{"formula": "thermal ABC-type ALD of WSi2 (A = WO2Cl2, B = SiHCl3, C = H2) on Si-terminated tetragonal WSi2(112)", "case": "doses: 10 Pa for 2 s then 100 Pa for 10 s then 100 Pa for 10 s, with 5 s purges", "xc": "a mean-field microkinetic model on rev-vdW-DF2 (worse than guessing on published processes)", "remark": "this model missed its lab check; some by-products' volatility is assumed; saturation is unsure, as dense layers rebuild the surface; no growth of WSi2, with solid SiO2 favoured; that may be false, as this functional puts deposition too far uphill; not yet steady", "net growth per cycle (GPC) of Si at 100 °C [atoms/nm²]": 0.00, "net growth per cycle (GPC) of W at 100 °C [atoms/nm²]": 0.0081}